{"compound": "initially bare TiN(100), after 2.8 exchanges per nm² of N for 3 Cl", "system": "one impact of a neutral 25 eV Ar atom, incident along the normal, aimed at a point 0.1 Å from the highest Ti atom, on a line that passes 0.10 Å from Ti at the top and 0.09 Å from N 1.9 Å below the top, slab at 0 K", "method": "r²SCAN molecular dynamics", "remark": "not checked against measurements; one trajectory, not a mean", "reflected Ar kinetic energy [eV]": 3.15, "fraction of incident energy retained by the reflected Ar [%]": 12.6, "θ_out of reflected Ar w.r.t. the surface normal [degrees]": 2, "scattering angle of reflected Ar relative to the incident direction [degrees]": 178}
{"compound": "W(110) without adsorbates", "system": "one impact of a neutral 75 eV Ar atom, normally incident on a substrate at 0 K, aimed 0.1 Å off the outermost tungsten atom, along a line 0.10 Å from top-layer tungsten and 1.48 Å from tungsten 2.1 Å beneath the top", "method": "r²SCAN molecular dynamics", "remark": "one trajectory, not a mean", "reflected Ar kinetic energy [eV]": 34.79, "fraction of incident energy retained by the reflected Ar [%]": 46.4, "θ_out of reflected Ar w.r.t. the surface normal [degrees]": 13, "scattering angle of reflected Ar relative to the incident direction [degrees]": 167}